Computed values

When Hg3Cd3S2Se4 (space group P3m1) is calculated with r²SCAN, the ρ is 6.513 g/cc, the mean nearest-neighbour distance is 2.610 angstrom, the a is 4.296 angstrom, the cell length c is 21.04 angstrom and the average of the 4 shortest interatomic distances from the Hg site is 2.639 angstrom.
We ran DFT-LDA on BaSr2S3 (space group Immm) (remark: doubtful: it includes the strain energy of another functional's geometry) and found that its E_f is -2.20 eV/atom.
When FeHf5S6 (space group P-31m) is calculated with AM05 (remark: not the ground state), the magnetization M is 0.30 μB/atom.
We ran HSE on Al6PSb5 (space group Pmm2) (remark: doubtful: it includes the strain energy of another functional's geometry) and found that its E_f is -0.33 eV/atom.
We ran GGA-PBEsol on Nb2TiCN2 (space group P3m1) and found that its E_f is -1.01 eV/atom.
We ran DFT-LDA on Cs2Ta2TeSSe4 (space group P1) (on the lattice of Cs2V2TeSSe4) and found that its DOS near EF (about ±0.2 eV) is 0.219 states/eV per atom.
We ran PET-OMat-S (machine-learned potential) on RuPtW (space group P4/nmm) (remark: without LO-TO splitting) and found that its highest Γ-point phonon frequency is 250 1/cm.
We ran DFT-LDA on PbInTe (space group R-3m) and found that its V/N is 35.5 Å³ per atom.
We ran MGGAC on Sr2STe (space group R3m) (lattice fixed to that of Ba2STe) and found that its theoretical Eg^dir is 2.897 eV.
When CoPdNi2 (space group R3m) is calculated with HSE, the E_f is -0.03 eV/atom.
When LiFeZr2O6 (space group R3) is calculated with Hartree-Fock, the min. optical phonon freq. at Γ (imag. as negative) is 159.2 1/cm.
We ran r²SCAN on NbTiSe4 (space group P2/m) (remark: doubtful: it includes the strain energy of another functional's geometry) and found that its E_f is -1.12 eV/atom.